Relaxed structures from a DFT study of a neutral Ge atom on Si's site in clean Si(001)-2×1, with its top layer of Ge

They can include metastable forms and reference structures, such as a clean host or a free molecule. Learned potentials proposed many of the starting structures, and made any amorphous part.

A slab (Ge17H32Si207), relaxed in r2SCAN+rVV10 with the first 64 atoms held:
256
Lattice="15.3748 0 0 0 15.3748 0 0 0 32.5" pbc="T T F"
H 1.133 1.922 6
H 2.711 1.922 6
H 4.977 1.922 6
H 6.554 1.922 6
H 8.82 1.922 6
H 10.398 1.922 6
H 12.664 1.922 6
H 14.242 1.922 6
H 1.133 5.766 6
H 2.711 5.766 6
H 4.977 5.766 6
H 6.554 5.766 6
H 8.82 5.766 6
H 10.398 5.766 6
H 12.664 5.766 6
H 14.242 5.766 6
H 1.133 9.609 6
H 2.711 9.609 6
H 4.977 9.609 6
H 6.554 9.609 6
H 8.82 9.609 6
H 10.398 9.609 6
H 12.664 9.609 6
H 14.242 9.609 6
H 1.133 13.453 6
H 2.711 13.453 6
H 4.977 13.453 6
H 6.554 13.453 6
H 8.82 13.453 6
H 10.398 13.453 6
H 12.664 13.453 6
H 14.242 13.453 6
Si 0 1.922 6.968
Si 3.844 1.922 6.968
Si 7.687 1.922 6.968
Si 11.531 1.922 6.968
Si 0 5.766 6.968
Si 3.844 5.766 6.968
Si 7.687 5.766 6.968
Si 11.531 5.766 6.968
Si 0 9.609 6.968
Si 3.844 9.609 6.968
Si 7.687 9.609 6.968
Si 11.531 9.609 6.968
Si 0 13.453 6.968
Si 3.844 13.453 6.968
Si 7.687 13.453 6.968
Si 11.531 13.453 6.968
Si 0 0 8.327
Si 3.844 0 8.327
Si 7.687 0 8.327
Si 11.531 0 8.327
Si 0 3.844 8.327
Si 3.844 3.844 8.327
Si 7.687 3.844 8.327
Si 11.531 3.844 8.327
Si 0 7.687 8.327
Si 3.844 7.687 8.327
Si 7.687 7.687 8.327
Si 11.531 7.687 8.327
Si 0 11.531 8.327
Si 3.844 11.531 8.327
Si 7.687 11.531 8.327
Si 11.531 11.531 8.327
Si 1.922 0 9.682
Si 5.766 0 9.687
Si 9.609 0 9.682
Si 13.453 0 9.687
Si 1.922 3.844 9.682
Si 5.765 3.844 9.687
Si 9.609 3.844 9.682
Si 13.453 3.844 9.687
Si 1.922 7.687 9.682
Si 5.766 7.687 9.687
Si 9.609 7.687 9.682
Si 13.453 7.687 9.687
Si 1.922 11.531 9.682
Si 5.765 11.531 9.687
Si 9.609 11.531 9.681
Si 13.453 11.531 9.687
Si 1.922 1.922 11.038
Si 5.766 1.922 11.048
Si 9.609 1.922 11.038
Si 13.453 1.922 11.048
Si 1.922 5.766 11.038
Si 5.766 5.766 11.048
Si 9.609 5.766 11.038
Si 13.453 5.766 11.048
Si 1.922 9.609 11.038
Si 5.766 9.609 11.048
Si 9.609 9.609 11.038
Si 13.453 9.609 11.048
Si 1.922 13.453 11.037
Si 5.766 13.453 11.048
Si 9.609 13.453 11.037
Si 13.452 13.453 11.048
Si 0.006 1.921 12.401
Si 3.838 1.922 12.401
Si 7.693 1.922 12.401
Si 11.525 1.922 12.401
Si 0.006 5.765 12.401
Si 3.838 5.766 12.401
Si 7.694 5.765 12.402
Si 11.525 5.766 12.401
Si 0.006 9.609 12.401
Si 3.838 9.61 12.401
Si 7.693 9.609 12.401
Si 11.525 9.61 12.401
Si 0.006 13.453 12.4
Si 3.838 13.453 12.401
Si 7.693 13.453 12.401
Si 11.524 13.453 12.401
Si 0.006 -0.001 13.76
Si 3.832 0.001 13.76
Si 7.693 0 13.761
Si 11.518 0 13.76
Si 0.013 3.843 13.76
Si 3.838 3.844 13.761
Si 7.7 3.843 13.76
Si 11.525 3.844 13.761
Si 0.006 7.687 13.76
Si 3.831 7.688 13.76
Si 7.693 7.687 13.761
Si 11.518 7.688 13.76
Si 0.013 11.531 13.76
Si 3.839 11.531 13.761
Si 7.7 11.531 13.76
Si 11.525 11.532 13.761
Si 1.918 -0.001 15.138
Si 5.761 0 15.101
Si 9.605 0 15.139
Si 13.448 0 15.098
Si 1.926 3.844 15.139
Si 5.771 3.844 15.1
Si 9.613 3.844 15.14
Si 13.458 3.844 15.1
Si 1.918 7.687 15.139
Si 5.761 7.687 15.1
Si 9.605 7.687 15.14
Si 13.448 7.687 15.099
Si 1.926 11.532 15.138
Si 5.771 11.531 15.101
Si 9.613 11.531 15.14
Si 13.457 11.531 15.099
Si 13.453 1.921 16.449
Si 13.452 9.609 16.45
Si 13.454 13.453 16.45
Si 1.922 1.921 16.504
Si 5.766 1.922 16.452
Si 9.609 1.922 16.507
Si 1.922 5.766 16.506
Si 5.766 5.766 16.451
Si 9.609 5.766 16.507
Si 13.452 5.766 16.451
Si 1.921 9.61 16.504
Si 5.766 9.609 16.451
Si 9.608 9.609 16.507
Si 1.924 13.453 16.506
Si 5.767 13.453 16.452
Si 9.609 13.453 16.507
Si 3.872 1.919 17.836
Si 7.659 1.924 17.84
Si 11.561 1.92 17.836
Si 15.346 1.922 17.836
Si 3.873 5.766 17.838
Si 7.658 5.765 17.839
Si 11.559 5.766 17.839
Si 15.346 5.765 17.837
Si 3.87 9.61 17.835
Si 7.658 9.61 17.839
Si 11.559 9.608 17.837
Si 15.345 9.61 17.836
Si 3.874 13.454 17.839
Si 7.66 13.454 17.84
Si 11.56 13.454 17.836
Si 15.348 13.452 17.835
Si 3.913 0 19.199
Si 7.665 0.002 19.199
Si 11.599 0 19.197
Si 15.353 -0.001 19.193
Si 3.867 3.841 19.193
Si 7.622 3.845 19.202
Si 11.556 3.842 19.195
Si 15.307 3.843 19.195
Si 3.906 7.69 19.194
Si 7.661 7.686 19.198
Si 11.596 7.688 19.199
Si 15.347 7.688 19.194
Si 3.87 11.531 19.197
Si 7.621 11.531 19.199
Si 11.558 11.532 19.193
Si 15.31 11.531 19.195
Si 1.948 0 20.461
Si 9.637 0.003 20.464
Si 1.896 3.843 20.46
Si 9.588 3.845 20.465
Si 1.943 7.689 20.46
Si 9.632 7.687 20.465
Si 1.898 11.532 20.461
Si 9.587 11.531 20.46
Si 5.795 0.003 20.648
Si 5.735 3.84 20.644
Si 13.426 3.842 20.643
Si 5.787 7.693 20.642
Si 13.478 7.686 20.645
Si 5.739 11.531 20.647
Si 13.428 11.53 20.641
Si 13.483 15.372 20.641
Si 1.925 1.922 21.801
Si 9.615 1.925 21.808
Si 1.909 5.766 21.798
Si 9.621 5.765 21.802
Si 1.922 9.61 21.802
Si 9.612 9.611 21.803
Si 1.923 13.453 21.804
Si 9.613 13.453 21.801
Si 5.77 1.924 22.044
Si 13.459 1.918 22.031
Si 5.727 5.769 22.02
Si 13.45 5.763 22.037
Si 5.767 9.61 22.041
Si 13.454 9.61 22.033
Si 5.767 13.454 22.038
Si 13.456 13.451 22.034
Si 3.768 1.794 23.305
Si 11.468 1.788 23.303
Si 0.08 2.047 23.301
Si 7.773 2.042 23.312
Si 0.07 5.633 23.303
Ge 7.735 5.632 23.341
Si 3.747 5.897 23.301
Si 11.455 5.888 23.306
Si 3.766 9.48 23.305
Si 11.458 9.481 23.302
Si 0.076 9.737 23.302
Si 7.769 9.749 23.304
Si 0.078 13.32 23.304
Si 7.767 13.321 23.302
Si 3.768 13.581 23.305
Si 11.458 13.577 23.301
Ge 2.899 3.842 24.115
Ge 10.61 3.83 24.128
Ge 0.931 7.685 24.115
Ge 8.646 7.717 24.142
Ge 2.906 11.531 24.115
Ge 10.596 11.53 24.118
Ge 0.937 15.371 24.116
Ge 8.635 15.366 24.108
Ge 3.317 0 24.913
Ge 0.52 3.84 24.912
Ge 3.31 7.687 24.915
Ge 11.031 7.69 24.916
Ge 0.526 11.528 24.914
Ge 8.216 11.537 24.918
Ge 11.013 15.369 24.91
Ge 8.236 3.795 24.968

A slab (Ge17H32Si207), relaxed in r2SCAN+rVV10 with the first 64 atoms held:
256
Lattice="15.3748 0 0 0 15.3748 0 0 0 32.5" pbc="T T F"
H 1.133 1.922 6
H 2.711 1.922 6
H 4.977 1.922 6
H 6.554 1.922 6
H 8.82 1.922 6
H 10.398 1.922 6
H 12.664 1.922 6
H 14.242 1.922 6
H 1.133 5.766 6
H 2.711 5.766 6
H 4.977 5.766 6
H 6.554 5.766 6
H 8.82 5.766 6
H 10.398 5.766 6
H 12.664 5.766 6
H 14.242 5.766 6
H 1.133 9.609 6
H 2.711 9.609 6
H 4.977 9.609 6
H 6.554 9.609 6
H 8.82 9.609 6
H 10.398 9.609 6
H 12.664 9.609 6
H 14.242 9.609 6
H 1.133 13.453 6
H 2.711 13.453 6
H 4.977 13.453 6
H 6.554 13.453 6
H 8.82 13.453 6
H 10.398 13.453 6
H 12.664 13.453 6
H 14.242 13.453 6
Si 0 1.922 6.968
Si 3.844 1.922 6.968
Si 7.687 1.922 6.968
Si 11.531 1.922 6.968
Si 0 5.766 6.968
Si 3.844 5.766 6.968
Si 7.687 5.766 6.968
Si 11.531 5.766 6.968
Si 0 9.609 6.968
Si 3.844 9.609 6.968
Si 7.687 9.609 6.968
Si 11.531 9.609 6.968
Si 0 13.453 6.968
Si 3.844 13.453 6.968
Si 7.687 13.453 6.968
Si 11.531 13.453 6.968
Si 0 0 8.327
Si 3.844 0 8.327
Si 7.687 0 8.327
Si 11.531 0 8.327
Si 0 3.844 8.327
Si 3.844 3.844 8.327
Si 7.687 3.844 8.327
Si 11.531 3.844 8.327
Si 0 7.687 8.327
Si 3.844 7.687 8.327
Si 7.687 7.687 8.327
Si 11.531 7.687 8.327
Si 0 11.531 8.327
Si 3.844 11.531 8.327
Si 7.687 11.531 8.327
Si 11.531 11.531 8.327
Si 1.922 0 9.681
Si 5.766 0 9.687
Si 9.609 0 9.681
Si 13.453 0 9.687
Si 1.922 3.844 9.682
Si 5.765 3.844 9.687
Si 9.609 3.844 9.682
Si 13.453 3.844 9.688
Si 1.922 7.687 9.681
Si 5.766 7.687 9.687
Si 9.61 7.687 9.681
Si 13.453 7.687 9.687
Si 1.922 11.531 9.681
Si 5.765 11.531 9.687
Si 9.609 11.531 9.681
Si 13.453 11.531 9.687
Si 1.922 1.922 11.038
Si 5.766 1.922 11.048
Si 9.61 1.922 11.038
Si 13.453 1.922 11.048
Si 1.922 5.766 11.038
Si 5.766 5.766 11.048
Si 9.61 5.766 11.038
Si 13.453 5.766 11.049
Si 1.922 9.609 11.037
Si 5.765 9.609 11.048
Si 9.609 9.609 11.037
Si 13.453 9.609 11.048
Si 1.922 13.453 11.037
Si 5.765 13.453 11.048
Si 9.609 13.453 11.037
Si 13.453 13.453 11.048
Si 0.006 1.921 12.403
Si 3.838 1.922 12.401
Si 7.694 1.921 12.401
Si 11.525 1.922 12.402
Si 0.007 5.766 12.402
Si 3.837 5.766 12.401
Si 7.694 5.766 12.401
Si 11.525 5.766 12.402
Si 0.007 9.609 12.401
Si 3.837 9.61 12.401
Si 7.693 9.609 12.401
Si 11.525 9.61 12.401
Si 0.006 13.452 12.401
Si 3.837 13.453 12.401
Si 7.693 13.453 12.401
Si 11.525 13.453 12.401
Si 3.831 0 13.76
Si 7.694 -0.001 13.761
Si 11.519 0 13.76
Si 0.013 3.844 13.761
Si 3.837 3.844 13.76
Si 7.702 3.843 13.76
Si 11.526 3.844 13.761
Si 0.007 7.688 13.761
Si 3.831 7.688 13.76
Si 7.694 7.688 13.761
Si 11.519 7.688 13.761
Si 0.011 11.531 13.76
Si 3.834 11.531 13.76
Si 7.7 11.531 13.759
Si 11.524 11.532 13.761
Si 0.007 15.373 13.761
Si 1.919 -0.001 15.14
Si 5.762 0 15.1
Si 9.606 -0.001 15.139
Si 1.926 3.844 15.14
Si 5.77 3.844 15.097
Si 9.614 3.844 15.139
Si 13.458 3.844 15.101
Si 1.92 7.688 15.141
Si 5.761 7.688 15.099
Si 9.606 7.688 15.14
Si 13.45 7.689 15.1
Si 1.923 11.532 15.141
Si 5.767 11.531 15.096
Si 9.612 11.531 15.139
Si 13.456 11.531 15.1
Si 13.45 15.373 15.099
Si 5.768 1.923 16.449
Si 13.457 1.919 16.449
Si 5.768 5.765 16.448
Si 13.456 5.768 16.45
Si 5.763 9.611 16.449
Si 5.764 13.45 16.449
Si 1.922 1.921 16.506
Si 9.614 1.921 16.506
Si 1.923 5.766 16.508
Si 9.614 5.766 16.506
Si 1.918 9.61 16.509
Si 9.608 9.61 16.508
Si 13.45 9.61 16.452
Si 1.92 13.453 16.51
Si 9.608 13.452 16.507
Si 13.452 13.452 16.452
Si 3.874 1.919 17.835
Si 7.662 1.923 17.835
Si 11.566 1.919 17.835
Si 15.347 1.923 17.839
Si 3.876 5.766 17.837
Si 7.661 5.767 17.834
Si 11.565 5.769 17.837
Si 15.347 5.765 17.839
Si 3.871 9.614 17.837
Si 7.654 9.613 17.837
Si 11.557 9.609 17.841
Si 15.342 9.608 17.842
Si 3.874 13.45 17.84
Si 7.655 13.448 17.836
Si 11.558 13.453 17.839
Si 15.344 13.455 17.842
Si 11.598 -0.001 19.199
Si 15.343 0.003 19.202
Si 3.869 3.842 19.194
Si 7.636 3.846 19.193
Si 11.573 3.843 19.188
Si 15.309 3.844 19.198
Si 3.902 7.692 19.192
Si 7.658 7.69 19.191
Si 11.594 7.688 19.202
Si 15.339 7.685 19.202
Si 3.872 11.531 19.205
Si 7.621 11.531 19.203
Si 11.555 11.532 19.201
Si 15.309 11.532 19.198
Si 3.907 15.373 19.195
Si 7.66 15.371 19.189
Si 1.944 0.001 20.461
Si 1.899 3.844 20.463
Si 9.604 3.846 20.452
Si 1.94 7.689 20.46
Si 9.623 7.69 20.462
Si 1.898 11.532 20.465
Si 9.583 11.531 20.471
Si 9.626 15.368 20.456
Si 5.75 3.84 20.632
Si 5.786 7.698 20.635
Si 13.429 11.532 20.646
Si 5.792 15.367 20.638
Si 13.475 0.009 20.657
Si 13.434 3.844 20.652
Si 13.471 7.678 20.659
Si 5.745 11.529 20.658
Si 1.924 1.921 21.803
Si 9.686 1.92 21.779
Si 1.912 5.769 21.801
Si 9.69 5.766 21.784
Si 1.924 9.609 21.804
Si 9.618 9.608 21.813
Si 1.924 13.455 21.805
Si 9.617 13.454 21.812
Si 5.751 1.921 22.022
Si 5.713 5.767 22.003
Si 13.459 9.611 22.035
Si 5.77 13.457 22.048
Si 13.459 13.453 22.038
Si 13.434 1.927 22.055
Si 13.429 5.759 22.059
Si 5.771 9.603 22.052
Si 7.779 1.904 23.25
Si 3.765 1.79 23.31
Si 11.439 1.915 23.34
Si 0.073 2.05 23.298
Si 0.067 5.631 23.301
Ge 7.739 5.771 23.302
Si 11.437 5.772 23.346
Si 3.747 5.899 23.307
Si 3.766 9.478 23.309
Si 11.47 9.485 23.311
Si 0.08 9.735 23.305
Si 7.774 9.756 23.321
Si 0.081 13.323 23.307
Si 7.77 13.315 23.319
Si 3.767 13.583 23.308
Si 11.467 13.582 23.312
Ge 0.934 0.002 24.118
Ge 2.903 3.842 24.117
Ge 0.93 7.679 24.118
Ge 2.909 11.531 24.118
Ge 10.605 11.534 24.121
Ge 8.745 15.309 24.137
Ge 8.866 3.81 24.171
Ge 8.764 7.777 24.165
Ge 11.103 0.039 24.896
Ge 0.526 3.84 24.909
Ge 11.212 3.839 24.865
Ge 3.31 7.689 24.921
Ge 11.127 7.654 24.902
Ge 0.531 11.528 24.915
Ge 8.225 11.537 24.925
Ge 3.316 15.373 24.919
